- α-AlF3(01-12) at its sixfold site, top Al atom (originally bonded to 6 F) carrying 1 C2H5 (the surface has 1 F fewer), 1.92 nm² cell: r2SCAN+rVV10 Bader charge of the Al atom 2.58 e, total Bader charge of the ligands -0.73 e, outward displacement of the Al atom 0.11 Å, length of the Al atom's shortest bond to the surface 1.86 Å, number of the Al atom's remaining bonds to the surface 5